- MoSi2 [I4/mmm], bound O–vacancy pair, with the vacancy on the Mo site,, oxygen with 3 Si in its first coordination shell: DFT (r2SCAN) (remark: not checked against measurements) Eb of interstitial O to the vacancy (no ZPE, Eb > 0 for attraction) 3.42 eV, ZPE-corrected binding energy of interstitial oxygen to the vacancy (positive for attraction) 3.44 eV
- VSi2 [P6_222], bound O–vacancy pair, with the vacancy on the V site,, oxygen with 3 Si in its first coordination shell: RPBE on rescaled r2SCAN geometries (remark: not checked against measurements) Eb of interstitial O to the vacancy (no ZPE, Eb > 0 for attraction) 1.75 eV, vacancy trap binding energy for the oxygen interstitial (attraction positive, r2SCAN ZPVE included) 1.78 eV
- TaSi2 [P6_222], bound O–vacancy pair, with the vacancy on the Si site,, oxygen with 1 Si in its first coordination shell: DFT (r2SCAN) (remark: not checked against measurements) Eb of interstitial O to the vacancy (no ZPE, Eb > 0 for attraction) 1.67 eV, ZPE-corrected binding energy of interstitial oxygen to the vacancy (positive for attraction) 1.68 eV